DFT results

wurtzite gallium(III) nitride (P6_3mc), (Si_Ga–In_Ga) defect complex, charge +1, C1 symmetry, local vibrational mode: the highest of 7, mainly a stretch of N-Si | r2SCAN | harmonic wavenumber ν̃: 809 cm⁻¹ | harmonic vibrational frequency with silicon-30 substituted for the defect's silicon-28 atom: 804 cm⁻¹ | harmonic vibrational frequency with one ¹⁴N atom 1.76 Å from the defect's Si replaced by ¹⁵N: 792 cm⁻¹